{"compound": "Sc6AsS4", "space_group": "Cmcm", "method": "r²SCAN", "V/N [A^3/atom]": 18.6}
{"compound": "rhombohedral As1 Bi1 Se3", "space_group": "R3m", "method": "optB86b-vdW", "V/N [A^3/atom]": 25.9}
{"compound": "tetragonal Ge1 Hg2 Te4", "space_group": "I-42m", "method": "r²SCAN+rVV10", "V/N [A^3/atom]": 34.1}
{"compound": "triclinic Ag8 Cd15 Ga8 Pb1 S32", "space_group": "P1", "method": "r²SCANh", "V/N [A^3/atom]": 23.7}
{"compound": "hexagonal Ni2 Si1 Te2", "space_group": "P6_3/mmc", "method": "r²SCAN+rVV10", "V/N [A^3/atom]": 19.9}
{"compound": "tetragonal Co14 Ni1", "space_group": "P4_2/mnm", "system": "nonmagnetic calculation", "method": "r²SCAN", "V/N [A^3/atom]": 10.2}
{"compound": "Fe3IrSi4", "space_group": "R3", "method": "r²SCAN", "V/N [A^3/atom]": 11.7}
{"compound": "SrPH", "space_group": "Pnma", "method": "HSE06", "V/N [A^3/atom]": 21.0}
{"compound": "Ac7Rh5", "space_group": "C2/m", "method": "r²SCAN", "V/N [A^3/atom]": 30.8}
{"compound": "monoclinic N48 Ru1 W7 Zr24", "space_group": "Cm", "method": "r²SCAN", "V/N [A^3/atom]": 12.5}
{"compound": "orthorhombic As1 Cr11 Si24", "space_group": "F222", "method": "r²SCANh", "V/N [A^3/atom]": 11.8}
{"compound": "Ti2CuSi2", "space_group": "C2/m", "method": "r²SCAN", "V/N [A^3/atom]": 14.2}
{"compound": "CdGaSbTe", "space_group": "R3m", "method": "PBEsol", "V/N [A^3/atom]": 31.2}
{"compound": "ReTeSe", "space_group": "F-43m", "method": "r²SCAN", "V/N [A^3/atom]": 22.7}
{"compound": "monoclinic Ge1 Ta1 Te6", "space_group": "C2/m", "method": "r²SCAN+rVV10", "V/N [A^3/atom]": 29.2}
{"compound": "Hf2TaN4", "space_group": "Fd-3m", "method": "r²SCAN", "V/N [A^3/atom]": 12.7}